First-principles data

When W$_{2}$MoGeSi$_{5}$ (space group I4mm, tetragonal) is calculated with PET-MAD-S 1.6 (machine-learned potential), the bulk modulus K is 193 GPa. We ran MACE-MPA-0 (machine-learned potential) on PtNiGeSi (space group Pm) and found that its bulk modulus K is 152 GPa. When PdAgCoIn (space group P3m1, trigonal) is calculated with PET-OMat-S (machine-learned potential), the bulk modulus K is 102 GPa. When Fe$_{3}$AlH (space group Pm$\bar{3}$m, cubic) is calculated with PET-OMat-S (machine-learned potential), the bulk modulus K is 152 GPa. We ran DFT (PBEsol) on zinc-blende InSb (space group F-43m) and found that its bulk modulus K is 44 GPa. When it is measured, the bulk modulus is 45.6 GPa (zincblende, ultrasonic). We ran r²SCAN+rVV10 on boron monoarsenide (BAs) (space group P$\bar{6}$m2, hexagonal) and found that its bulk modulus K is 63 GPa. As measured, BAs (cubic, F-43m) has a bulk modulus of 148 GPa. When TiMo$_{3}$Al$_{2}$C$_{2}$ (space group P3m1, trigonal) is calculated with MACE-MPA-0 (machine-learned potential), the bulk modulus K is 190 GPa. We ran DFT (PBEsol) on bcc molybdenum and found that its bulk modulus K is 278 GPa. In the lab, it shows a bulk modulus of 261 GPa (fiber).